r2SCAN+rVV10//rev-vdW-DF2 gives the reaction SiI(CH3)3* → SiI(CH3)2* + CH3* on Mo(110) (remark: the same calculation in rev-vdW-DF2 missed its lab check; the path may rise further; only an estimate, as no saddle converged; further bonds break past the saddle; the top lies below the separated reactants or products) an activation energy from the adsorbed reactant of 0.30 eV and a transition-state energy referenced to the vapor-phase reactant of -0.96 eV.
HSE06 ΔSCF on r2SCAN+rVV10 geometries predicts that an O atom (in a molecule with no bond to the surface; bonded to P; accepting 2 H bonds from O) of intact adsorbed BuPO3H2 on am-SiO2 with a surface OH concentration of 4.1 per nm² (adsorbate coverage of 0.69 per nm²) (remark: its lab check passed, but had no case like this; one small patch, and a learned potential made the glass; the surface is metastable, as it has a lower form) has an O 1s BE (vs. E_vac of the adsorbate-free surface, one-point calibration to experiment) of 537.13 eV and an O 1s binding energy shift relative to the substrate peak of -1.04 eV.
DFT (PBEsol) predicts that polar o-HfO2 with 6.25% of the cations replaced by La and 1.56% of the O sites left vacant as compensation (zero external stress, one Hf30La2O63 SQS supercell, one domain, index 1 for the long axis and 3 for the polar axis, pointing along P relative to fluorite) (remark: not checked against measurements) has a piezoelectric stress coefficient e33 of -1.40 C m⁻², a piezoelectric stress coefficient e31 of -1.57 C m⁻², a piezoelectric stress coefficient e32 of -1.46 C m⁻², a piezoelectric stress coefficient e15 of -0.28 C m⁻² and a piezoelectric stress coefficient e24 of 0.61 C m⁻².
B3LYP-D4/C-PCM with no outer waters gives [Ce(C2H5O7P2)(OH)(H2O)5]⁻ dissolved in water (square antiprismatic, doublet, ligand bound by 2 phosphoryl O, protonated at alcohol O and phosphoryl O; ligand, in any protonation state: 1-hydroxyethane-1,1-diphosphonate) a d(O–H) of the most positively charged hydrogen of 0.970 Å, a zero-point energy (ZPE) of 598.5 kJ mol⁻¹ and a CN(Ce) of 8.
r2SCAN-D4//ωB97X-D3(BJ) predicts that the loss of I⁻ from MnI(CO) on gas-phase electron attachment to leave neutral Mn(CO) (remark: not checked against measurements; a ligand is only loosely held, with no true bond) has a reaction threshold energy from thermochemistry at 0 K of 0.77 eV.
ωB97M-V//r2SCAN+rVV10 gives the ligand transfer O* + NbF5 → O-NbF4* + F*, which hands F to a top Ga atom (originally bonded to 3 O) on clean β-Ga2O3(010) surface (A = 1.37 nm² per surface cell) (remark: not checked against measurements; other bonds change too; the surface is metastable, as it has a lower form) a lowest reaction energy found among the sites, separated reactants to product of -4.80 eV.
PBE0-D3(BJ)//ωB97X-D3(BJ) predicts that the loss of O⁻ from NbO2(OH) on gas-phase electron attachment to leave neutral NbO(OH) (remark: not checked against measurements) has a reaction threshold energy from thermochemistry at 0 K of 5.21 eV.
r2SCAN+rVV10 gives rutile-structured TiO2 with 2 gallium substituted for titanium and 1 missing oxygen atom per 8 formula units (most stable configuration found, (001)-oriented film, 0% in-plane biaxial strain, Cm symmetry) (remark: not checked against measurements) a mean gallium–ligand distance of 1.922 Å, a shortest Ga bond length of 1.870 Å, an ECN of Ga of 4.9, a Δr_max(Ga) from the ideal site of 0.37 Å, a mean titanium–ligand distance of 1.940 Å and a shortest Ti bond length of 1.745 Å.